First-principles data

## hexagonal MoNb₂S₈V in #187, Sb replacing S (site 1 of 4), 3.12% Sb substitution
HSE06+D3(BJ) results
N(E) within ~0.4 eV of EF: 0.182 states/eV per atom
electron spin polarization in an energy window around EF: -20.46 %
net spin magnetization integrated over the cell: 7.528 μB
highest spin magnetic moment among all atomic sites: 1.062 μB

## A15 AlNb₃
SOGGA results
N(E) within ~0.4 eV of EF: 1.279 states/eV per atom